First-principles data

Formula & Method & N–H distance in the transition state, breaking bond [Å] & TS imaginary mode frequency with a frozen slab (absolute value) [cm^-1] & net Bader charge of the adsorbate at the transition state [e] & ZPE difference between transition state and initial state [eV] \\
\hline
surface reaction MoO$_2$(NH$_2$)(ads) → MoO$_2$(NH)(ads) + H(ads) on the Mo/N-terminated (001) plane of β-Mo$_2$N & rev-vdW-DF2 & 1.44 & 1257 & -1.26 & -0.23 \\